Computed values

compound	symmetry	system	method	remark	result
ZrSi2	Cmcm	Co on Zr's site	RPBE on r2SCAN geometries	not checked against measurements	dissolution energy of Co with elemental bulk Co and Zr as reference states 2.76 eV
RuO₂	No. 136	Cl trapped at a vacancy of O, Cl adjacent to 3 Ru and 5 O, including the cost of creating the O vacancy, relative to gas-phase Cl₂ and pure oxygen	PBEsol on rescaled r2SCAN geometries	not checked against measurements; run without spin, though r2SCAN would give the crystal moments	heat of solution without zero-point correction 2.74 eV; solution energy including r2SCAN zero-point energy 2.79 eV
V interstitial in a-Pd₈₀Si₂₀	-	largest interstitial voids as initial sites, relaxed, arithmetic mean over sites	PBEsol on r2SCAN geometries	not checked against measurements; a learned potential made the glass	solution energy with bulk vanadium as the reference state 0.28 eV; transition-state solution energy for the easiest hop, relative to bulk vanadium 1.22 eV
Ta₅N₆	No. 193	Niᵢ	optB86b-vdW on r2SCAN geometries	not checked against measurements	E_sol(Ni) vs. bulk Ni 2.28 eV
an extra Ni atom in borosilicate glass with four B to 15 Si	-	charge -1, Fermi level at mid-gap, mean over cells' lowest sites	HSE06 on r2SCAN geometries	not checked against measurements; the glass is a bond-switching model	formation energy with μ_Ni set to the energy of an isolated Ni atom 0.81 eV
ScAl	No. 221	Si_Sc, chemical-potential range limited by precipitation of the pure elements or by vacancies forming spontaneously, without other compounds as competing phases	PBEsol on r2SCAN geometries	not checked against measurements; may not be converged with the cell's size	defect formation energy of dissolved Si, Sc-rich chemical potentials, bulk Si reference 1.33 eV; defect formation energy of dissolved Si, Al-rich chemical potentials, bulk Si reference 0.40 eV
IrAl	Pm-3m	Br trapped at a vacancy of Ir, Br next to 8 Al and 5 Ir, including the vacancy's formation, Br taken from HBr with release of H2, removed Ir referred to the pure element	RPBE on rescaled r2SCAN geometries	not checked against measurements; the real crystal is probably full of vacancies, unlike this ideal one	heat of solution without zero-point correction 6.34 eV; solution energy including r2SCAN zero-point energy 6.34 eV
RhSi	Pnma	interstitial Br, most stable site, Br taken from Br2 gas	PBEsol on rescaled r2SCAN geometries	not checked against measurements; the lowest interstitial has a host atom off its site, which may take a high barrier to reach; the small cell strains the interstitial, raising its energy	heat of solution without zero-point correction 5.66 eV; solution energy including r2SCAN zero-point energy 5.68 eV
Ti₂AlN	No. 194	F trapped at a vacancy of Al, vacancy creation plus F insertion beside 3 Ti, HF dissociating to supply F and give off H₂, removed Al at the pure element's chemical potential	r²SCAN	not checked against measurements	heat of solution without zero-point correction 1.42 eV; heat of solution with zero-point correction 1.37 eV
Mo₃Al	No. 223	Ar trapped at a vacancy of Al, Ar coordinated by 12 Mo, vacancy formation energy included, Ar referenced to Ar gas and removed Al to elemental Al	PBEsol on rescaled r2SCAN geometries	not checked against measurements	heat of solution without zero-point correction 9.64 eV; solution energy including r2SCAN zero-point energy 9.66 eV
Mo₂C	No. 60	Sn_Mo, chemical-potential range limited by precipitation of the pure elements or by vacancies forming spontaneously, without other compounds as competing phases	PBEsol on r2SCAN geometries	not checked against measurements	defect formation energy of dissolved Sn, Mo-rich chemical potentials, bulk Sn reference 3.10 eV; defect formation energy of dissolved Sn, C-rich chemical potentials, bulk Sn reference 2.79 eV
Ti2AlC	P63/mmc	Ni on Al's site	RPBE on r2SCAN geometries	not checked against measurements	dissolution energy of Ni with elemental bulk Ni and Al as reference states 1.35 eV
IrSi	Pnma	S trapped at a vacancy of Si, S next to 6 Ir and 2 Si, including the vacancy's formation, S taken from H2S with release of H2, removed Si referred to the pure element	RPBE on rescaled r2SCAN geometries	not checked against measurements	heat of solution without zero-point correction 2.29 eV; solution energy including r2SCAN zero-point energy 2.22 eV
added iridium atom in amorphous SiO₂ of normal density made by bond switching	-	q = -1, midgap Fermi level, mean over the most stable site in each supercell	r²SCAN	not checked against measurements; the glass is a bond-switching model	solution energy with bulk iridium as the reference state 5.71 eV; formation energy with μ_Ir set to the energy of an isolated Ir atom -1.40 eV
Ta₂O₅ in non-crystalline form	-	one triplet O2 molecule, guest in the most stable position of one cell, its centre 2.25 Å from the nearest atom of the empty glass, nearest guest–host pair O–O at 2.41 Å	r2SCAN+rVV10	not checked against measurements; a learned potential made the glass; the search can miss sites where the gas takes an electron or reacts	binding energy of the dissolved species in the host (free gas as zero, negative if bound) 0.37 eV; solution-energy zero-point correction ΔE_ZPE 0.05 eV
Ta₄N₅	No. 87	Fe_N, most stable of the symmetry-inequivalent sites	PBEsol on r2SCAN geometries	not checked against measurements	heat of solution of iron (references: bulk Fe, N₂) 3.37 eV
W₂C	No. 162	Y_W	PBEsol on r2SCAN geometries	not checked against measurements	dissolution energy of Y with elemental bulk Y and W as reference states 0.24 eV
Ta2C	P-3m1	F trapped at a vacancy of C, F next to 6 Ta, including the vacancy's formation, F taken from F2 gas, removed C referred to the pure element	PBEsol on rescaled r2SCAN geometries	not checked against measurements	heat of solution without zero-point correction 1.42 eV; solution energy including r2SCAN zero-point energy 1.44 eV
WSi2	I4/mmm	Re on W's site, rich limits set by the pure elements or spontaneous vacancies, ignoring other compounds	r²SCAN	not checked against measurements; may not be converged with the cell's size	defect formation energy of dissolved Re, W-rich chemical potentials, bulk Re reference 0.00 eV; defect formation energy of dissolved Re, Si-rich chemical potentials, bulk Re reference -0.93 eV
Ti2N	P42/mnm	La on Ti's site, rich limits set by the pure elements or spontaneous vacancies, ignoring other compounds	PBEsol on r2SCAN geometries	not checked against measurements	defect formation energy of dissolved La, Ti-rich chemical potentials, bulk La reference 4.26 eV; defect formation energy of dissolved La, N-rich chemical potentials, bulk La reference 2.05 eV
excess W atom dissolved in P-doped SiO2 glass with P:Si of 1:8	-	q = +2, midgap Fermi level, mean over the most stable site in each supercell	DD-PBE0 on r2SCAN geometries	not checked against measurements; the glass is a bond-switching model; this method may prefer other sites	formation energy with μ_W set to the energy of an isolated W atom -2.26 eV
TaN	P-62m	Co on Ta's site, the lowest of the inequivalent sites	RPBE on r2SCAN geometries	not checked against measurements; may not be converged with the cell's size	dissolution energy of Co with elemental bulk Co and Ta as reference states 2.85 eV
borosilicate glass (BSG) with 4 B atoms per 15 Si atoms (Si₃₀B₈O₇₂ cell)	-	one H2O molecule, lowest-energy solute site in one amorphous cell, centred 2.14 Å from the nearest atom of the solute-free host, minimum solute–host separation r(O–B) = 1.79 Å	r2SCAN+rVV10	not checked against measurements; the glass is a bond-switching model	binding energy of the dissolved species in the host (free gas as zero, negative if bound) -0.55 eV; solution-energy zero-point correction ΔE_ZPE 0.12 eV
HfN	Fm-3m	Ge on Hf's site, rich limits set by the pure elements or spontaneous vacancies, ignoring other compounds	RPBE on r2SCAN geometries	not checked against measurements	defect formation energy of dissolved Ge, Hf-rich chemical potentials, bulk Ge reference 4.39 eV; defect formation energy of dissolved Ge, N-rich chemical potentials, bulk Ge reference 3.62 eV
NbN	No. 187	Cd_N, chemical-potential range limited by precipitation of the pure elements or by vacancies forming spontaneously, without other compounds as competing phases	RPBE on r2SCAN geometries	not checked against measurements; a structure wasn't relaxed in its final electronic state	defect formation energy of dissolved Cd, Nb-rich chemical potentials, bulk Cd reference 9.86 eV; defect formation energy of dissolved Cd, N-rich chemical potentials, bulk Cd reference 11.77 eV
MoC	No. 187	Re_Mo	PBEsol on r2SCAN geometries	not checked against measurements	dissolution energy of Re with elemental bulk Re and Mo as reference states 0.01 eV
Ni2Si	Pnma	interstitial Cl, most stable site, Cl next to 4 Ni and 2 Si, Cl taken from Cl2 gas	PBEsol on rescaled r2SCAN geometries	not checked against measurements; the small cell strains the interstitial, raising its energy	heat of solution without zero-point correction 5.69 eV; solution energy including r2SCAN zero-point energy 5.72 eV
an extra Ta atom in amorphous Al2O3	-	charge +1, Fermi level at mid-gap, mean over cells' lowest sites	PBEsol on r2SCAN geometries	not checked against measurements; a learned potential made the glass; this method may prefer other sites	solution energy with bulk tantalum as the reference state 2.86 eV; formation energy with μ_Ta set to the energy of an isolated Ta atom -6.07 eV
single interstitial Sn atom in a-SiBCN:H with 8% H	-	q = +2, midgap Fermi level, mean over the most stable site in each supercell	r²SCAN	not checked against measurements; the glass is a bond-switching model; the guest binds to a flaw of the glass in some cells; the glass settled further in some cells	solution energy with bulk tin as the reference state 1.65 eV; formation energy with μ_Sn set to the energy of an isolated Sn atom -1.48 eV
Ti₂CN	No. 141	Geᵢ, atomically ordered alloy	RPBE on r2SCAN geometries	not checked against measurements; it pushes an atom of N off its site	E_sol(Ge) vs. bulk Ge 8.38 eV
TaC	No. 225	Os_C	PBEsol on r2SCAN geometries	not checked against measurements	Os impurity formation energy, referenced to bulk Os and diamond 6.87 eV
Mg interstitial in a-Ru₅₀Ti₅₀	-	largest interstitial voids as initial sites, relaxed, arithmetic mean over sites	PBEsol on r2SCAN geometries	not checked against measurements; a learned potential made the glass	solution energy with bulk magnesium as the reference state 0.70 eV; transition-state solution energy for the easiest hop, relative to bulk magnesium 1.44 eV